Simulation summary

Compound & Symmetry & Case & Theory & Result \\
\hline
TmTl & Pm-3m & - & PBEsol, quasi-harmonic to first order & average α$_L$ (PBEsol, 300–1000 K) 17.7 ppm/K; direction-averaged linear CTE at 300 K from PBEsol 17.5 ppm/K; thermodynamic Gruneisen parameter γ$_{th}$ from PBEsol at T = 300 K 2.01 \\
CeThN$_2$Te & P4/nmm & temperature: 300 & Boltzmann equation in r2SCAN & lattice thermal conductivity (κ$_{xx}$ + κ$_{yy}$ + κ$_{zz}$)/3 at 300 K (r2SCAN, BTE) 8.41 W/(m·K) \\